Simulation summary

Compound; Space group; Case; Method; Remark; Result
As5 Ga3 In3 P1; Pmm2; -; DFT-r2SCAN; -; "unit-cell parameter a 4.122 angstrom; lattice constant b 12.39 angstrom; cell length c 5.887 angstrom; volumetric mass density 5.295 g cm⁻³; nearest-neighbor distance averaged over all atoms 2.491 angstrom"
ordered In0.75Ga0.25As; Amm2; -; WC; -; mean atomic volume 28.3 A^3/atom
Ca1 Pt3 Sr1 Zn1; R3m; under 5 GPa; DFT-HSE06; -; density of states N(E) averaged over approximately EF ± 0.2 eV 0.225 states/eV per atom
Ca1 La1 O6 Sb1 Zn1; Cm; -; HISS+SOC; doubtful; hole effective mass mh* harmonically averaged over directions 0.852 mₑ